Calculated properties

TiSn$_{2}$S$_{3}$Se$_{3}$ (#156) was studied in LAK (remark: doubtful: it includes the strain energy of another functional's geometry), where its formation energy equals -0.69 eV/atom.